{"compound": "MgPt4", "space_group": "#87", "method": "DFT-r2SCAN", "principal EFG component Vzz at the Mg site [×10²¹ V/m²]": 0.18, "asymmetry parameter of the electric field gradient at Mg": 0.00, "absolute value of the nuclear quadrupole coupling constant of magnesium [MHz]": 0.870, "highest zero-field quadrupole resonance frequency of the Mg nuclei [MHz]": 0.261}